* polar orthorhombic (Pca21) ZrO2 with Mn on 3.12% of the cation sites and compensating vacancies on 1.56% of the O sites, stress-free, one quasi-random Zr31MnO63 cell: r²SCAN+rVV10 volume per cation 33.92 Å3, mean polar shift of the anions from ideal fluorite positions 0.277 Å, net spin magnetic moment of the simulation cell, parallel initial spins 5 μ_B